DFT results

C18H16N2S4 [P21/c] | HSE | calculated VBM–CBM gap: 4.11 eV
V3Ir5 [Amm2, #38] | r²SCAN | V 3d partial density of states at the Fermi level per eV per V atom: 0.70 | Ir 5d partial density of states at the Fermi level per eV per Ir atom: 0.31
K3CuF7 [P4/mbm] | r²SCAN | electron occupation of the 3p subshell per potassium atom: 6.0 | mean energy of the filled potassium 3p states measured from the Fermi level: -10.06 eV | electron occupation of the 3d subshell per copper atom: 8.6 | mean energy of the filled copper 3d states measured from the Fermi level: -4.53 eV | electron occupation of the 2p subshell per fluorine atom: 5.6 | mean energy of the filled fluorine 2p states measured from the Fermi level: -2.17 eV
MgSe (magnesium selenide) [Pm-3n, #223] | r²SCAN+rVV10 | energy above the ground-state hull: 147 meV per atom | cohesive energy: 3.58 eV/atom | ρ_calc: 2.67 g/cc; vs experiment: MgSe (cubic): density 4.2 g/cm³; MgSe (phase not stated): cohesive energy 662 kJ/mol (heats of formation)